Crystal, Symmetry, Functional, Remark, Formation energy [eV atom⁻¹]
tetragonal Hf3 Rh2 Ta1, P4/mmm, optB88-vdW, doubtful: it includes the strain energy of another functional's geometry, -0.60
monoclinic Al2 Cu3 Mo1, C2, PET-OMat-S (machine-learned potential), -, 0.04
orthorhombic Ba1 Ca1 O2, Pnma, PBEsol, -, -2.77
Nb3WMo8, Immm, r2SCAN+SOC, doubtful: it includes the strain energy of another functional's geometry, -0.09
monoclinic Ba1 Ga1 Li1 P2, C2/m, r²SCAN, -, -0.94
Y2RuIn3, P63/mmc, OFR2, doubtful: it includes the strain energy of another functional's geometry, -0.45
monoclinic As2 Bi1 Sb1 Sr4 Zn2, Cm, WC, -, -0.92
orthorhombic Ag1 Au2, Pnma, HSE06, doubtful: it includes the strain energy of another functional's geometry, -0.05
orthorhombic Mg1 S2 Zn1, Pmn21, PET-OMAD-S (machine-learned potential), -, -1.11
PdAuIn2, Fm-3m, TM, doubtful: it includes the strain energy of another functional's geometry, -0.33
orthorhombic Al1 B1 P2, Pmn21, r²SCAN, -, -0.36
rhombohedral Cd4 S4 Se1 Zn1, R3m, r2SCAN+D4, -, -0.85